GGA-PBEsol run on epsilon-Cu3Sn in Pmmn, orthorhombic, (100) slab, film thickness 8.5 Å finished: avg. NN distance r_NN = 2.598 Å, slab thickness between the outermost nuclei = 6.773 Å, minimum atomic pair distance r_min = 2.552 Å
GGA-PBEsol run on WC-type NbN in P-6m2, (11-20) surface, 5.9 Å film finished: avg. NN distance r_NN = 2.104 Å, slab thickness between the outermost nuclei = 4.199 Å, minimum atomic pair distance r_min = 2.046 Å
r2SCAN+D3(BJ) run on molybdenum sulfide selenide in C2/m, monoclinic, 2D form, N = 2 layers finished: avg. NN distance r_NN = 2.441 Å, geometric thickness (center to center of the outermost atoms) = 9.853 Å, mean interlayer distance = 6.434 Å
GGA-PBEsol run on ordered Hf0.5Ti0.5O2 in C2, monoclinic, (100) slab, film thickness 4.9 Å finished: avg. NN distance r_NN = 1.861 Å, slab thickness between the outermost nuclei = 4.068 Å, minimum atomic pair distance r_min = 1.784 Å
GGA-PBEsol run on tetragonal zirconium dioxide, (100) slab, film thickness 10.8 Å finished: avg. NN distance r_NN = 2.027 Å, slab thickness between the outermost nuclei = 9.397 Å, minimum atomic pair distance r_min = 1.994 Å
GGA-PBEsol run on Al2NP in P3m1, trigonal, (11-20) slab, film thickness 6.9 Å finished: avg. NN distance r_NN = 1.964 Å, slab thickness between the outermost nuclei = 6.364 Å, minimum atomic pair distance r_min = 1.810 Å
GGA-PBE run on HfTi2 in C2/m, monoclinic, (100) slab, film thickness 5.3 Å finished: avg. NN distance r_NN = 2.780 Å, slab thickness between the outermost nuclei = 4.498 Å, minimum atomic pair distance r_min = 2.759 Å
GGA-PBEsol run on FeCo2Ni in P4/mmm, tetragonal, (110) slab, film thickness 6.9 Å finished: avg. NN distance r_NN = 2.389 Å, slab thickness between the outermost nuclei = 5.390 Å, minimum atomic pair distance r_min = 2.358 Å